Computed values

- free-standing brookite TiO<sub>2</sub>(001) slab with 5 cation layers, indexed on a 9.2 × 5.4 × 5.1 Å cell, bare: one-shot HSE06 on r2SCAN+rVV10 orbitals and geometries (remark: not checked against measurements; these methods wrongly put other TiO2 phases below rutile) energy above the bulk P42/mnm rutile phase 251.5 meV per cation, bulk energy of the corresponding polymorph with respect to rutile (P42/mnm) -42.7 meV per cation